Relaxed structures from a DFT study of Bi at the Σ5 (210)[001] symmetric tilt grain boundary in bcc Mo

They can include metastable forms and reference structures, such as a clean host or a free molecule. Learned potentials proposed many of the starting structures, and made any amorphous part.

A periodic cell (BiMo145), relaxed in r2SCAN with the first 21 atoms held:
146
Lattice="12.6031 0 0 0 7.0453 0 0 0 26.1918" pbc="T T T"
Mo 9.452 1.679 0
Mo 4.401 1.765 0.131
Mo 6.965 1.769 0.29
Mo 2.405 4.184 1.033
Mo 5.536 4.225 1.046
Mo 8.645 4.182 1.039
Mo 11.814 4.15 1.012
Mo 0.781 6.439 1.406
Mo 10.29 6.401 1.434
Mo 7.126 6.347 1.508
Mo 3.927 6.376 1.476
Mo 11.779 6.347 24.684
Mo 2.375 6.376 24.716
Mo 5.52 6.439 24.786
Mo 8.614 6.401 24.758
Mo 0.765 4.225 25.146
Mo 3.897 4.184 25.158
Mo 7.091 4.15 25.18
Mo 10.26 4.182 25.152
Mo 11.94 1.769 25.902
Mo 1.901 1.765 26.061
Mo 11.822 1.417 2.269
Mo 2.429 1.403 2.36
Mo 8.664 1.391 2.447
Mo 5.534 1.384 2.479
Mo 0.815 3.524 3.025
Mo 10.244 3.523 3.036
Mo 3.979 3.531 3.061
Mo 7.098 3.527 3.085
Mo 2.383 5.662 3.69
Mo 5.534 5.652 3.732
Mo 8.686 5.652 3.715
Mo 11.838 5.666 3.655
Mo 0.805 0.691 4.393
Mo 3.952 0.695 4.444
Mo 10.269 0.69 4.422
Mo 7.11 0.692 4.454
Mo 2.38 2.829 5.121
Mo 11.834 2.828 5.096
Mo 5.534 2.832 5.184
Mo 8.683 2.828 5.164
Mo 0.807 4.937 5.801
Mo 3.958 4.934 5.831
Mo 10.261 4.928 5.812
Mo 7.111 4.944 5.853
Mo 2.382 7.044 6.519
Mo 8.691 7.04 6.546
Mo 11.834 7.044 6.497
Mo 5.532 7.04 6.561
Mo 0.806 2.103 7.211
Mo 10.255 2.102 7.247
Mo 3.961 2.106 7.263
Mo 7.109 2.11 7.255
Mo 2.381 4.21 7.906
Mo 5.533 4.216 7.949
Mo 8.689 4.215 7.934
Mo 11.838 4.209 7.888
Mo 3.96 6.348 8.645
Mo 10.263 6.345 8.626
Mo 0.807 6.356 8.615
Mo 7.109 6.355 8.675
Mo 11.844 1.383 9.346
Mo 2.373 1.384 9.364
Mo 5.516 1.385 9.388
Mo 8.706 1.386 9.372
Mo 0.797 3.52 9.988
Mo 3.926 3.521 10.025
Mo 7.11 3.53 10.014
Mo 10.286 3.521 10.009
Mo 2.361 5.653 10.628
Mo 11.85 5.658 10.617
Mo 5.424 5.575 10.733
Mo 8.809 5.592 10.695
Mo 0.819 0.713 11.579
Mo 3.975 0.671 11.619
Mo 10.253 0.676 11.589
Bi 7.086 0.557 12.027
Mo 11.848 2.831 12.042
Mo 2.341 2.859 12.051
Mo 8.741 2.939 12.056
Mo 5.468 2.972 12.068
Mo 0.737 5.277 12.78
Mo 10.822 5.282 13.025
Mo 3.214 5.348 13.08
Mo 8.339 5.21 13.314
Mo 5.681 5.235 13.415
Mo 0.784 2.904 14.115
Mo 3.953 2.878 14.148
Mo 10.208 2.861 14.144
Mo 7.073 2.864 14.176
Mo 2.306 0.633 14.521
Mo 11.841 0.614 14.502
Mo 5.429 0.721 14.735
Mo 8.711 0.703 14.724
Mo 0.774 5.631 15.363
Mo 10.187 5.651 15.508
Mo 3.938 5.662 15.554
Mo 7.069 5.693 15.611
Mo 2.358 3.529 16.141
Mo 11.787 3.527 16.133
Mo 5.511 3.543 16.204
Mo 8.624 3.54 16.191
Mo 0.766 1.386 16.764
Mo 3.92 1.405 16.836
Mo 10.218 1.396 16.817
Mo 7.069 1.413 16.881
Mo 2.334 6.363 17.529
Mo 11.804 6.36 17.513
Mo 5.492 6.359 17.597
Mo 8.651 6.357 17.587
Mo 0.77 4.224 18.216
Mo 3.918 4.227 18.28
Mo 7.069 4.228 18.316
Mo 10.224 4.224 18.257
Mo 2.34 2.124 18.932
Mo 11.799 2.12 18.923
Mo 5.491 2.119 18.977
Mo 8.646 2.119 18.965
Mo 0.77 0.009 19.613
Mo 10.222 0.009 19.646
Mo 3.915 0.013 19.669
Mo 7.068 0.01 19.706
Mo 11.8 4.95 20.338
Mo 5.495 4.944 20.4
Mo 8.648 4.943 20.388
Mo 2.344 4.951 20.355
Mo 0.768 2.841 20.999
Mo 10.222 2.839 21.033
Mo 3.915 2.84 21.063
Mo 7.066 2.839 21.099
Mo 11.798 0.7 21.733
Mo 2.348 0.703 21.75
Mo 5.494 0.701 21.8
Mo 8.636 0.698 21.782
Mo 0.771 5.659 22.451
Mo 3.919 5.669 22.5
Mo 7.067 5.673 22.542
Mo 10.221 5.661 22.477
Mo 2.326 3.539 23.127
Mo 11.811 3.532 23.106
Mo 5.488 3.529 23.172
Mo 8.663 3.531 23.157
Mo 0.765 1.389 23.709
Mo 10.241 1.398 23.744
Mo 3.866 1.41 23.826
Mo 7.079 1.423 23.923

A periodic cell (BiMo145), relaxed in r2SCAN with the first 21 atoms held:
146
Lattice="12.6031 0 0 0 7.0453 0 0 0 26.1918" pbc="T T T"
Mo 9.452 1.679 0
Mo 4.401 1.765 0.131
Mo 6.965 1.769 0.29
Mo 2.405 4.184 1.033
Mo 5.536 4.225 1.046
Mo 8.645 4.182 1.039
Mo 11.814 4.15 1.012
Mo 0.781 6.439 1.406
Mo 10.29 6.401 1.434
Mo 7.126 6.347 1.508
Mo 3.927 6.376 1.476
Mo 11.779 6.347 24.684
Mo 2.375 6.376 24.716
Mo 5.52 6.439 24.786
Mo 8.614 6.401 24.758
Mo 0.765 4.225 25.146
Mo 3.897 4.184 25.158
Mo 7.091 4.15 25.18
Mo 10.26 4.182 25.152
Mo 11.94 1.769 25.902
Mo 1.901 1.765 26.061
Mo 11.82 1.416 2.267
Mo 2.426 1.408 2.368
Mo 8.664 1.39 2.442
Mo 5.529 1.386 2.478
Mo 0.812 3.525 3.023
Mo 10.242 3.524 3.037
Mo 3.972 3.536 3.067
Mo 7.092 3.524 3.08
Mo 2.376 5.664 3.693
Mo 5.524 5.654 3.732
Mo 8.68 5.653 3.709
Mo 11.835 5.665 3.655
Mo 0.8 0.696 4.404
Mo 3.943 0.696 4.438
Mo 10.265 0.686 4.411
Mo 7.101 0.694 4.459
Mo 2.373 2.83 5.136
Mo 8.677 2.83 5.147
Mo 11.829 2.828 5.097
Mo 5.519 2.834 5.184
Mo 0.799 4.929 5.803
Mo 3.944 4.945 5.843
Mo 7.096 4.937 5.842
Mo 10.253 4.937 5.809
Mo 2.365 7.041 6.529
Mo 8.674 7.044 6.533
Mo 11.83 7.043 6.498
Mo 5.515 7.042 6.561
Mo 0.801 2.104 7.24
Mo 3.94 2.112 7.247
Mo 10.25 2.101 7.218
Mo 7.088 2.106 7.269
Mo 2.366 4.215 7.92
Mo 5.52 4.218 7.949
Mo 8.674 4.211 7.916
Mo 11.824 4.207 7.889
Mo 0.791 6.346 8.62
Mo 10.244 6.356 8.622
Mo 3.94 6.355 8.669
Mo 7.09 6.35 8.651
Mo 11.811 1.384 9.35
Mo 2.346 1.384 9.362
Mo 5.532 1.389 9.389
Mo 8.677 1.385 9.369
Mo 0.759 3.522 10.004
Mo 3.933 3.531 10.008
Mo 7.118 3.523 10.028
Mo 10.246 3.52 9.993
Mo 8.689 5.655 10.638
Mo 11.804 5.656 10.61
Mo 2.244 5.591 10.692
Mo 5.629 5.577 10.73
Mo 0.788 0.685 11.582
Mo 7.066 0.668 11.623
Mo 10.229 0.712 11.586
Bi 3.949 0.558 12.024
Mo 11.795 2.842 12.046
Mo 8.696 2.85 12.053
Mo 2.298 2.942 12.052
Mo 5.569 2.974 12.069
Mo 10.307 5.274 12.786
Mo 0.215 5.315 13.018
Mo 7.822 5.328 13.086
Mo 2.689 5.205 13.322
Mo 5.348 5.247 13.405
Mo 0.815 2.873 14.137
Mo 10.235 2.902 14.118
Mo 3.953 2.868 14.173
Mo 7.07 2.875 14.152
Mo 8.713 0.634 14.526
Mo 11.778 0.619 14.503
Mo 2.3 0.709 14.715
Mo 5.586 0.721 14.738
Mo 10.238 5.63 15.368
Mo 0.826 5.657 15.506
Mo 3.95 5.696 15.608
Mo 7.078 5.661 15.555
Mo 11.824 3.53 16.131
Mo 2.386 3.545 16.183
Mo 5.501 3.545 16.205
Mo 8.653 3.527 16.151
Mo 0.789 1.402 16.807
Mo 7.091 1.403 16.843
Mo 10.239 1.385 16.77
Mo 3.941 1.417 16.876
Mo 8.674 6.361 17.538
Mo 11.806 6.363 17.514
Mo 2.357 6.362 17.578
Mo 5.521 6.361 17.597
Mo 0.783 4.227 18.249
Mo 10.237 4.225 18.223
Mo 3.942 4.232 18.306
Mo 7.094 4.226 18.291
Mo 8.662 2.121 18.944
Mo 11.802 2.123 18.921
Mo 2.358 2.122 18.955
Mo 5.517 2.12 18.978
Mo 0.775 0.013 19.635
Mo 10.228 0.009 19.623
Mo 3.94 0.012 19.69
Mo 7.092 0.012 19.686
Mo 11.803 4.952 20.339
Mo 5.516 4.944 20.4
Mo 8.661 4.946 20.368
Mo 2.357 4.95 20.375
Mo 0.773 2.842 21.016
Mo 10.227 2.841 21.015
Mo 3.931 2.841 21.076
Mo 7.084 2.838 21.085
Mo 11.799 0.701 21.734
Mo 2.359 0.701 21.762
Mo 5.511 0.701 21.801
Mo 8.648 0.7 21.769
Mo 0.776 5.66 22.461
Mo 3.933 5.668 22.511
Mo 7.08 5.675 22.531
Mo 10.226 5.661 22.467
Mo 2.331 3.536 23.135
Mo 8.669 3.533 23.148
Mo 11.815 3.533 23.107
Mo 5.497 3.529 23.171
Mo 0.77 1.389 23.715
Mo 10.243 1.398 23.738
Mo 3.874 1.408 23.831
Mo 7.088 1.424 23.918

A periodic cell (BiMo145), relaxed in r2SCAN with the first 21 atoms held:
146
Lattice="12.6031 0 0 0 7.0453 0 0 0 26.1918" pbc="T T T"
Mo 9.452 1.679 0
Mo 4.401 1.765 0.131
Mo 6.965 1.769 0.29
Mo 2.405 4.184 1.033
Mo 5.536 4.225 1.046
Mo 8.645 4.182 1.039
Mo 11.814 4.15 1.012
Mo 0.781 6.439 1.406
Mo 10.29 6.401 1.434
Mo 7.126 6.347 1.508
Mo 3.927 6.376 1.476
Mo 11.779 6.347 24.684
Mo 2.375 6.376 24.716
Mo 5.52 6.439 24.786
Mo 8.614 6.401 24.758
Mo 0.765 4.225 25.146
Mo 3.897 4.184 25.158
Mo 7.091 4.15 25.18
Mo 10.26 4.182 25.152
Mo 11.94 1.769 25.902
Mo 1.901 1.765 26.061
Mo 11.819 1.422 2.277
Mo 2.427 1.405 2.358
Mo 8.668 1.393 2.449
Mo 5.534 1.383 2.472
Mo 0.812 3.524 3.023
Mo 10.246 3.53 3.045
Mo 3.977 3.531 3.061
Mo 7.099 3.524 3.081
Mo 2.378 5.664 3.685
Mo 5.535 5.654 3.726
Mo 8.69 5.655 3.717
Mo 11.836 5.668 3.661
Mo 0.801 0.696 4.402
Mo 3.949 0.692 4.429
Mo 10.271 0.692 4.419
Mo 7.114 0.695 4.459
Mo 2.377 2.831 5.116
Mo 11.832 2.831 5.114
Mo 5.534 2.836 5.165
Mo 8.691 2.83 5.168
Mo 0.803 4.931 5.802
Mo 3.956 4.946 5.825
Mo 7.116 4.937 5.843
Mo 10.265 4.939 5.826
Mo 2.372 0 6.514
Mo 5.538 0.003 6.546
Mo 11.837 7.044 6.508
Mo 8.695 7.038 6.553
Mo 0.797 2.105 7.238
Mo 3.954 2.106 7.229
Mo 10.263 2.111 7.237
Mo 7.12 2.107 7.272
Mo 2.38 4.21 7.895
Mo 5.537 4.213 7.929
Mo 8.69 4.216 7.942
Mo 11.838 4.216 7.908
Mo 0.807 6.347 8.616
Mo 3.959 6.361 8.631
Mo 7.117 6.352 8.654
Mo 10.263 6.353 8.655
Mo 11.855 1.384 9.349
Mo 2.388 1.386 9.354
Mo 5.527 1.388 9.383
Mo 8.673 1.385 9.382
Mo 0.829 3.524 10.001
Mo 3.944 3.525 10
Mo 7.083 3.524 10.03
Mo 10.265 3.528 10
Mo 2.393 5.659 10.613
Mo 5.511 5.654 10.643
Mo 8.59 5.57 10.737
Mo 11.953 5.6 10.678
Mo 0.808 0.687 11.572
Mo 3.981 0.714 11.596
Mo 7.133 0.671 11.632
Bi 10.231 0.564 12.023
Mo 2.389 2.836 12.044
Mo 11.891 2.932 12.046
Mo 5.49 2.873 12.059
Mo 8.623 2.983 12.071
Mo 3.839 5.283 12.797
Mo 1.309 5.295 12.999
Mo 6.312 5.379 13.104
Mo 11.428 5.196 13.28
Mo 8.779 5.252 13.428
Mo 0.753 2.87 14.136
Mo 3.933 2.911 14.121
Mo 7.094 2.892 14.15
Mo 10.21 2.867 14.174
Mo 2.379 0.614 14.504
Mo 5.444 0.649 14.536
Mo 8.564 0.729 14.73
Mo 11.856 0.704 14.71
Mo 3.922 5.634 15.38
Mo 0.726 5.654 15.488
Mo 7.069 5.669 15.57
Mo 10.207 5.697 15.599
Mo 2.33 3.529 16.137
Mo 5.5 3.529 16.157
Mo 8.649 3.549 16.204
Mo 11.767 3.545 16.177
Mo 0.761 1.399 16.803
Mo 3.91 1.389 16.781
Mo 7.059 1.408 16.845
Mo 10.211 1.418 16.867
Mo 2.346 6.361 17.517
Mo 5.474 6.364 17.548
Mo 8.63 6.365 17.592
Mo 11.797 6.362 17.57
Mo 0.77 4.227 18.244
Mo 3.915 4.226 18.238
Mo 7.056 4.228 18.296
Mo 10.211 4.233 18.294
Mo 2.347 2.123 18.928
Mo 11.794 2.122 18.948
Mo 5.482 2.124 18.951
Mo 8.629 2.122 18.971
Mo 0.776 0.013 19.632
Mo 3.918 0.01 19.64
Mo 7.049 0.015 19.689
Mo 10.208 0.012 19.674
Mo 5.487 4.947 20.38
Mo 8.633 4.948 20.391
Mo 2.349 4.951 20.35
Mo 11.796 4.951 20.363
Mo 0.771 2.844 21.014
Mo 3.915 2.84 21.041
Mo 7.056 2.841 21.088
Mo 10.21 2.844 21.051
Mo 2.353 0.703 21.75
Mo 11.794 0.701 21.746
Mo 5.488 0.704 21.787
Mo 8.624 0.7 21.785
Mo 0.772 5.661 22.461
Mo 3.919 5.668 22.488
Mo 7.059 5.676 22.533
Mo 10.214 5.662 22.49
Mo 2.327 3.541 23.126
Mo 11.811 3.53 23.116
Mo 5.485 3.534 23.163
Mo 8.658 3.532 23.158
Mo 0.767 1.389 23.715
Mo 10.237 1.399 23.75
Mo 3.869 1.41 23.819
Mo 7.076 1.426 23.919

A periodic cell (BiMo145), relaxed in r2SCAN with the first 21 atoms held:
146
Lattice="12.6031 0 0 0 7.0453 0 0 0 26.1918" pbc="T T T"
Mo 9.452 1.679 0
Mo 4.401 1.765 0.131
Mo 6.965 1.769 0.29
Mo 2.405 4.184 1.033
Mo 5.536 4.225 1.046
Mo 8.645 4.182 1.039
Mo 11.814 4.15 1.012
Mo 0.781 6.439 1.406
Mo 10.29 6.401 1.434
Mo 7.126 6.347 1.508
Mo 3.927 6.376 1.476
Mo 11.779 6.347 24.684
Mo 2.375 6.376 24.716
Mo 5.52 6.439 24.786
Mo 8.614 6.401 24.758
Mo 0.765 4.225 25.146
Mo 3.897 4.184 25.158
Mo 7.091 4.15 25.18
Mo 10.26 4.182 25.152
Mo 11.94 1.769 25.902
Mo 1.901 1.765 26.061
Mo 11.819 1.42 2.277
Mo 2.424 1.408 2.367
Mo 8.664 1.389 2.441
Mo 5.529 1.383 2.47
Mo 0.81 3.53 3.031
Mo 10.243 3.525 3.036
Mo 3.97 3.532 3.061
Mo 7.092 3.522 3.078
Mo 2.37 5.664 3.695
Mo 5.522 5.654 3.725
Mo 8.684 5.653 3.707
Mo 11.834 5.668 3.661
Mo 0.797 0.696 4.401
Mo 3.938 0.697 4.442
Mo 7.102 0.689 4.444
Mo 10.267 0.693 4.421
Mo 2.365 2.832 5.141
Mo 8.679 2.829 5.145
Mo 11.83 2.829 5.114
Mo 5.518 2.834 5.165
Mo 0.794 4.939 5.818
Mo 3.937 4.937 5.83
Mo 7.097 4.945 5.834
Mo 10.256 4.93 5.811
Mo 5.508 0.001 6.543
Mo 2.36 7.04 6.534
Mo 8.683 7.043 6.531
Mo 11.827 7.041 6.51
Mo 0.791 2.11 7.229
Mo 7.094 2.104 7.234
Mo 10.259 2.105 7.246
Mo 3.928 2.107 7.263
Mo 2.364 4.217 7.928
Mo 5.515 4.212 7.925
Mo 8.674 4.209 7.909
Mo 11.822 4.214 7.909
Mo 10.246 6.347 8.626
Mo 3.931 6.35 8.645
Mo 7.089 6.361 8.636
Mo 0.786 6.353 8.651
Mo 2.376 1.385 9.371
Mo 5.519 1.387 9.379
Mo 8.659 1.386 9.365
Mo 11.8 1.383 9.352
Mo 0.778 3.527 9.993
Mo 3.96 3.524 10.024
Mo 7.093 3.524 10.004
Mo 10.212 3.523 10.008
Mo 5.532 5.657 10.643
Mo 8.65 5.658 10.618
Mo 2.468 5.576 10.723
Mo 11.7 5.594 10.685
Mo 3.907 0.673 11.618
Mo 7.067 0.715 11.599
Mo 10.24 0.689 11.586
Bi 0.8 0.564 12.02
Mo 8.644 2.845 12.052
Mo 5.542 2.862 12.055
Mo 11.749 2.943 12.051
Mo 2.413 2.98 12.063
Mo 7.169 5.278 12.799
Mo 9.687 5.319 13.014
Mo 4.689 5.354 13.094
Mo 12.158 5.212 13.309
Mo 2.213 5.249 13.405
Mo 3.92 2.884 14.148
Mo 7.082 2.907 14.125
Mo 10.265 2.878 14.14
Mo 0.803 2.873 14.169
Mo 5.564 0.643 14.528
Mo 8.629 0.622 14.514
Mo 2.441 0.725 14.728
Mo 11.749 0.712 14.71
Mo 7.088 5.635 15.379
Mo 10.276 5.66 15.505
Mo 0.8 5.701 15.598
Mo 3.934 5.664 15.558
Mo 8.674 3.53 16.142
Mo 5.504 3.529 16.157
Mo 11.838 3.548 16.18
Mo 2.353 3.551 16.196
Mo 3.947 1.407 16.837
Mo 7.093 1.388 16.788
Mo 10.238 1.403 16.812
Mo 0.789 1.421 16.86
Mo 5.53 6.363 17.545
Mo 8.654 6.363 17.529
Mo 2.373 6.366 17.582
Mo 11.806 6.365 17.572
Mo 7.09 4.226 18.246
Mo 0.789 4.235 18.287
Mo 3.951 4.228 18.283
Mo 10.231 4.229 18.255
Mo 8.65 2.125 18.937
Mo 11.803 2.123 18.948
Mo 2.37 2.123 18.961
Mo 5.52 2.123 18.951
Mo 10.215 0.013 19.644
Mo 0.786 0.015 19.664
Mo 3.954 0.014 19.671
Mo 7.084 0.011 19.657
Mo 5.519 4.946 20.378
Mo 8.651 4.948 20.364
Mo 2.369 4.952 20.378
Mo 11.802 4.953 20.363
Mo 0.779 2.847 21.034
Mo 10.22 2.843 21.032
Mo 3.94 2.84 21.065
Mo 7.08 2.841 21.062
Mo 11.799 0.701 21.747
Mo 2.368 0.703 21.766
Mo 5.514 0.704 21.787
Mo 8.639 0.702 21.768
Mo 0.781 5.661 22.475
Mo 3.939 5.67 22.502
Mo 7.077 5.673 22.517
Mo 10.221 5.663 22.476
Mo 2.336 3.537 23.136
Mo 8.665 3.536 23.147
Mo 11.814 3.531 23.116
Mo 5.499 3.533 23.162
Mo 0.771 1.389 23.721
Mo 10.242 1.399 23.744
Mo 3.878 1.409 23.828
Mo 7.088 1.423 23.908

A periodic cell (BiMo145), relaxed in r2SCAN with the first 21 atoms held:
146
Lattice="12.6031 0 0 0 7.0453 0 0 0 26.1918" pbc="T T T"
Mo 9.452 1.679 0
Mo 4.401 1.765 0.131
Mo 6.965 1.769 0.29
Mo 2.405 4.184 1.033
Mo 5.536 4.225 1.046
Mo 8.645 4.182 1.039
Mo 11.814 4.15 1.012
Mo 0.781 6.439 1.406
Mo 10.29 6.401 1.434
Mo 7.126 6.347 1.508
Mo 3.927 6.376 1.476
Mo 11.779 6.347 24.684
Mo 2.375 6.376 24.716
Mo 5.52 6.439 24.786
Mo 8.614 6.401 24.758
Mo 0.765 4.225 25.146
Mo 3.897 4.184 25.158
Mo 7.091 4.15 25.18
Mo 10.26 4.182 25.152
Mo 11.94 1.769 25.902
Mo 1.901 1.765 26.061
Mo 11.818 1.418 2.268
Mo 2.429 1.407 2.365
Mo 8.661 1.391 2.444
Mo 5.531 1.385 2.479
Mo 0.815 3.525 3.02
Mo 10.243 3.523 3.029
Mo 3.977 3.534 3.064
Mo 7.094 3.527 3.084
Mo 11.838 5.666 3.649
Mo 2.382 5.664 3.692
Mo 5.53 5.655 3.735
Mo 8.682 5.652 3.71
Mo 0.806 0.694 4.389
Mo 3.951 0.699 4.446
Mo 10.267 0.688 4.405
Mo 7.104 0.694 4.454
Mo 2.381 2.834 5.131
Mo 11.833 2.828 5.088
Mo 5.527 2.839 5.188
Mo 8.678 2.828 5.15
Mo 0.809 4.938 5.795
Mo 3.954 4.943 5.837
Mo 7.102 4.946 5.849
Mo 10.259 4.931 5.794
Mo 2.381 0.003 6.527
Mo 11.836 0 6.483
Mo 8.679 7.044 6.536
Mo 5.52 0.002 6.571
Mo 0.807 2.105 7.215
Mo 10.256 2.103 7.217
Mo 3.95 2.116 7.267
Mo 7.095 2.107 7.261
Mo 2.384 4.214 7.92
Mo 8.673 4.206 7.91
Mo 11.839 4.207 7.863
Mo 5.525 4.218 7.977
Mo 10.258 6.34 8.582
Mo 0.817 6.354 8.603
Mo 3.957 6.358 8.668
Mo 7.096 6.357 8.671
Mo 11.829 1.385 9.322
Mo 2.378 1.394 9.371
Mo 5.523 1.379 9.421
Mo 8.681 1.373 9.367
Mo 0.783 3.516 9.984
Mo 3.937 3.529 10.049
Mo 7.102 3.517 10.041
Mo 10.255 3.508 9.967
Mo 11.84 5.656 10.538
Mo 8.7 5.626 10.617
Mo 2.344 5.65 10.659
Mo 5.521 5.625 10.817
Mo 10.229 0.743 11.477
Mo 0.84 0.705 11.586
Mo 3.984 0.645 11.664
Mo 7.064 0.664 11.697
Mo 8.684 2.839 12.036
Mo 11.825 2.794 12.017
Mo 2.332 2.891 12.048
Mo 5.523 2.912 12.077
Mo 0.594 5.289 12.857
Bi 10.46 5.265 12.876
Mo 7.785 5.433 13.097
Mo 2.977 5.36 13.157
Mo 5.418 5.287 13.413
Mo 0.803 2.902 14.124
Mo 3.948 2.856 14.136
Mo 7.078 2.91 14.147
Mo 10.235 2.763 14.169
Mo 2.34 0.672 14.542
Mo 5.52 0.727 14.602
Mo 11.844 0.679 14.606
Mo 8.657 0.719 14.675
Mo 0.829 5.64 15.432
Mo 10.207 5.64 15.554
Mo 3.932 5.674 15.597
Mo 7.073 5.681 15.575
Mo 2.374 3.522 16.158
Mo 5.499 3.538 16.195
Mo 8.643 3.539 16.191
Mo 11.816 3.526 16.169
Mo 0.77 1.387 16.786
Mo 3.933 1.405 16.838
Mo 7.088 1.413 16.841
Mo 10.23 1.399 16.841
Mo 2.346 6.363 17.544
Mo 11.802 6.353 17.533
Mo 5.506 6.368 17.579
Mo 8.663 6.361 17.581
Mo 0.784 4.223 18.239
Mo 3.932 4.219 18.293
Mo 7.076 4.224 18.3
Mo 10.23 4.221 18.273
Mo 2.356 2.117 18.939
Mo 11.803 2.112 18.936
Mo 5.501 2.116 18.97
Mo 8.648 2.118 18.962
Mo 0.778 0.008 19.631
Mo 3.927 0.008 19.674
Mo 7.076 0.012 19.695
Mo 10.222 0.006 19.653
Mo 11.803 4.948 20.348
Mo 2.352 4.948 20.363
Mo 5.503 4.944 20.393
Mo 8.649 4.943 20.386
Mo 0.775 2.841 21.014
Mo 10.222 2.837 21.041
Mo 3.924 2.836 21.066
Mo 7.072 2.839 21.093
Mo 11.8 0.698 21.742
Mo 2.355 0.699 21.756
Mo 5.5 0.699 21.797
Mo 8.638 0.698 21.781
Mo 0.775 5.658 22.462
Mo 3.926 5.665 22.503
Mo 7.072 5.672 22.538
Mo 10.223 5.66 22.48
Mo 2.329 3.534 23.13
Mo 11.813 3.53 23.11
Mo 5.492 3.528 23.17
Mo 8.665 3.531 23.157
Mo 0.769 1.387 23.716
Mo 10.242 1.395 23.748
Mo 3.873 1.407 23.828
Mo 7.083 1.422 23.923

A periodic cell (BiMo145), relaxed in r2SCAN with the first 21 atoms held:
146
Lattice="12.6031 0 0 0 7.0453 0 0 0 26.1918" pbc="T T T"
Mo 9.452 1.679 0
Mo 4.401 1.765 0.131
Mo 6.965 1.769 0.29
Mo 2.405 4.184 1.033
Mo 5.536 4.225 1.046
Mo 8.645 4.182 1.039
Mo 11.814 4.15 1.012
Mo 0.781 6.439 1.406
Mo 10.29 6.401 1.434
Mo 7.126 6.347 1.508
Mo 3.927 6.376 1.476
Mo 11.779 6.347 24.684
Mo 2.375 6.376 24.716
Mo 5.52 6.439 24.786
Mo 8.614 6.401 24.758
Mo 0.765 4.225 25.146
Mo 3.897 4.184 25.158
Mo 7.091 4.15 25.18
Mo 10.26 4.182 25.152
Mo 11.94 1.769 25.902
Mo 1.901 1.765 26.061
Mo 11.818 1.419 2.269
Mo 2.429 1.406 2.362
Mo 8.661 1.392 2.446
Mo 5.531 1.387 2.478
Mo 0.813 3.522 3.016
Mo 10.241 3.526 3.033
Mo 3.976 3.534 3.065
Mo 7.093 3.527 3.082
Mo 11.834 5.667 3.648
Mo 2.38 5.663 3.688
Mo 5.528 5.656 3.734
Mo 8.68 5.654 3.713
Mo 0.801 0.693 4.388
Mo 3.948 0.696 4.438
Mo 10.263 0.69 4.408
Mo 7.102 0.697 4.461
Mo 2.377 2.83 5.122
Mo 11.828 2.829 5.089
Mo 5.525 2.84 5.188
Mo 8.676 2.833 5.158
Mo 0.801 4.931 5.786
Mo 3.952 4.946 5.837
Mo 7.099 4.944 5.849
Mo 10.251 4.938 5.804
Mo 2.377 0 6.518
Mo 8.673 0.001 6.543
Mo 11.828 0.001 6.483
Mo 5.526 0.001 6.57
Mo 0.798 2.104 7.21
Mo 10.247 2.105 7.223
Mo 3.951 2.107 7.251
Mo 7.096 2.116 7.275
Mo 2.38 4.207 7.897
Mo 8.671 4.214 7.933
Mo 11.821 4.207 7.864
Mo 5.528 4.219 7.977
Mo 0.793 6.341 8.575
Mo 10.233 6.356 8.61
Mo 3.952 6.356 8.664
Mo 7.091 6.359 8.675
Mo 11.822 1.384 9.323
Mo 2.366 1.372 9.357
Mo 5.523 1.381 9.419
Mo 8.669 1.395 9.38
Mo 0.788 3.508 9.962
Mo 3.94 3.516 10.031
Mo 10.259 3.516 9.991
Mo 7.105 3.531 10.055
Mo 11.811 5.655 10.537
Mo 2.353 5.626 10.608
Mo 8.707 5.65 10.671
Mo 5.527 5.625 10.816
Mo 0.807 0.744 11.473
Mo 10.201 0.701 11.595
Mo 7.059 0.641 11.673
Mo 3.978 0.666 11.682
Mo 2.357 2.842 12.029
Mo 11.818 2.791 12.016
Mo 5.508 2.911 12.076
Mo 8.705 2.883 12.052
Bi 0.601 5.262 12.862
Mo 10.469 5.286 12.876
Mo 3.272 5.452 13.088
Mo 8.082 5.339 13.173
Mo 5.636 5.287 13.411
Mo 7.074 2.847 14.141
Mo 3.945 2.92 14.141
Mo 10.216 2.9 14.13
Mo 0.79 2.767 14.165
Mo 5.495 0.726 14.599
Mo 8.676 0.672 14.553
Mo 11.781 0.682 14.606
Mo 2.362 0.72 14.669
Mo 10.185 5.642 15.442
Mo 0.802 5.645 15.545
Mo 3.946 5.682 15.57
Mo 7.087 5.673 15.603
Mo 2.368 3.542 16.184
Mo 5.514 3.538 16.194
Mo 8.636 3.52 16.168
Mo 11.796 3.529 16.167
Mo 0.774 1.404 16.833
Mo 3.922 1.418 16.834
Mo 7.077 1.404 16.847
Mo 10.236 1.385 16.792
Mo 11.808 6.353 17.533
Mo 2.345 6.366 17.57
Mo 5.506 6.368 17.579
Mo 8.662 6.362 17.556
Mo 10.222 4.223 18.248
Mo 0.777 4.224 18.264
Mo 3.935 4.228 18.29
Mo 7.08 4.218 18.305
Mo 11.798 2.114 18.934
Mo 2.355 2.121 18.951
Mo 5.507 2.117 18.971
Mo 8.647 2.115 18.95
Mo 0.775 0.008 19.642
Mo 10.22 0.008 19.641
Mo 3.932 0.014 19.678
Mo 7.079 0.008 19.692
Mo 11.799 4.948 20.349
Mo 2.355 4.95 20.372
Mo 5.505 4.945 20.393
Mo 8.651 4.943 20.377
Mo 0.771 2.839 21.022
Mo 10.219 2.84 21.032
Mo 3.926 2.841 21.07
Mo 7.075 2.835 21.089
Mo 11.797 0.698 21.741
Mo 2.356 0.701 21.762
Mo 5.504 0.7 21.798
Mo 8.639 0.697 21.774
Mo 0.773 5.658 22.463
Mo 3.927 5.668 22.507
Mo 7.073 5.671 22.534
Mo 10.221 5.66 22.479
Mo 2.33 3.536 23.134
Mo 11.813 3.53 23.111
Mo 5.492 3.528 23.169
Mo 8.666 3.53 23.153
Mo 0.767 1.385 23.72
Mo 10.241 1.396 23.744
Mo 3.873 1.408 23.829
Mo 7.083 1.421 23.921
